DFT results

crystal  system  functional  remark  result
a-In–Ga–Zn–O with cation ratio In:Ga:Zn = 3:2:1  H atom (neighbours Ga at 1.59 Å (which has 3 O), Zn at 1.94 Å (4 O); nearest O at 2.63 and 2.74 Å; H at 2.24 Å) at an O vacancy holding two H (charge 0; as two H on metals; the missing O was bonded to 2 In, 1 Ga and 1 Zn; nearest metals Zn at 1.9 Å, Ga at 2.1 Å, In at 2.5 Å, In at 3.1 Å and In at 3.6 Å)  LAK on r²SCAN geometries  such values missed their lab check, which had only other elements; a learned potential made the glass  ²H quadrupolar coupling constant (C_Q) 0.081 MHz; quadrupolar asymmetry parameter η_Q 0.11
borophosphosilicate glass with three B and two P to 14 Si (modelled as Si28B6P4O75)  one HF molecule, at one cell's bottleneck, in a ring of 6 Si, 1 B and 7 O atoms, centred 1.99 Å from the nearest atom of the undisturbed glass, closest contact H to O 1.60 Å  r²SCAN+rVV10  the glass is a bond-switching model; for the intact gas, which may also react with the glass  diffusion jump length λ 2.2 angstrom; maximum net displacement of a glass atom in the jump over the barrier 0.6 angstrom; diffusion barrier of that individual hop from its less stable site, with coarser settings 0.18 eV; ΔE‡ for that one hop from the deeper to the shallower site (coarser settings) 0.26 eV